Relaxed structures from a DFT study of the aqueous oxidation of the Si-H bond of Si(OSiH3)(SiH3)2-H (a cluster model of silicon's native oxide) by H2O2 with HF; 3 further explicit waters, its parts already together, multistep oxidation

They can include metastable forms and fragments. Learned potentials proposed many of the starting structures.

The reactants' complex (1 F, 19 H, 6 O and 4 Si atoms, singlet), relaxed in B3LYP-D4 in a continuum of water:
30
pbc="F F F"
Si 1.994 -1.956 0.142
O 0.571 -1.216 -0.285
Si 0.054 -0.034 -1.352
Si -1.916 -0.84 -2.347
Si 1.693 0.45 -2.97
H -0.25 1.198 -0.581
O -3.118 1.247 0.581
O -3.499 0.287 1.588
F -1.41 2.766 2.013
O 0.181 1.105 2.607
O -1.195 -1.146 1.894
O 2.298 1.204 0.92
H 3.1 -1.429 -0.689
H 2.256 -1.726 1.579
H 1.839 -3.41 -0.101
H -1.596 -1.911 -3.33
H -2.618 0.26 -3.061
H -2.826 -1.408 -1.318
H 1.083 1.361 -3.976
H 2.888 1.116 -2.389
H 2.127 -0.794 -3.659
H 0.965 1.137 1.995
H -2.702 -0.3 1.648
H -0.672 -1.373 1.096
H -0.679 2.037 2.275
H 3.159 1.19 1.367
H -0.268 0.24 2.433
H -1.221 -1.949 2.437
H 2.305 2.023 0.4
H -2.544 1.875 1.083

The products' complex (1 F, 19 H, 6 O and 4 Si atoms, singlet), relaxed in B3LYP-D4 in a continuum of water:
30
pbc="F F F"
Si 1.733 2.019 -1.27
O 1.293 0.773 -0.263
Si 0.604 0.532 1.239
Si 1.757 -1.281 2.199
Si 0.683 2.531 2.482
H -1.281 -0.782 0.92
O 0.978 -1.569 -1.881
O -0.997 0.175 1.032
F -2.919 -2.499 -1.675
O -1.798 -2.333 0.778
O -1.508 -0.903 -2.705
O -1.948 1.345 -1.295
H 1.187 1.741 -2.616
H 1.186 3.29 -0.738
H 3.211 2.092 -1.327
H 3.193 -0.934 2.364
H 1.651 -2.477 1.32
H 1.19 -1.615 3.532
H 2.043 3.13 2.422
H -0.301 3.519 1.967
H 0.358 2.228 3.901
H 1.186 -0.826 -1.279
H 0.943 -2.349 -1.306
H -2.287 -1.774 -2.164
H -1.063 -2.967 0.796
H -2.223 -2.459 -0.103
H -1.686 -0.037 -2.242
H -0.581 -1.157 -2.44
H -1.719 0.997 -0.403
H -2.884 1.593 -1.244

An intermediate (1 F, 19 H, 6 O and 4 Si atoms, singlet), relaxed in B3LYP-D4 in a continuum of water:
30
pbc="F F F"
Si 1.624 -0.032 2.767
O 1.214 0.466 1.256
Si 0.723 -0.374 -0.262
Si 2.683 -1.666 -0.489
Si -1.219 -1.396 0.59
H 0.599 0.905 -0.998
O 0.304 -1.224 -2.045
O -0.703 -0.506 -2.802
F -0.342 -3.52 -2.399
O 0.08 2.883 1.099
O -2.276 2.408 0.459
O -2.45 1.429 -1.853
H 3.091 0.061 2.98
H 0.946 0.838 3.762
H 1.202 -1.44 2.989
H 2.466 -2.988 -1.136
H 3.691 -0.932 -1.306
H 3.307 -1.923 0.84
H -0.978 -2.845 0.847
H -2.367 -1.314 -0.354
H -1.658 -0.795 1.882
H -0.17 -0.061 -3.485
H 0.127 3.315 1.966
H -0.06 -2.551 -2.231
H -1.268 2.598 0.751
H 0.56 2.013 1.197
H -2.311 1.977 -0.495
H -2.67 1.783 1.092
H -2.37 2.137 -2.512
H -1.775 0.754 -2.107
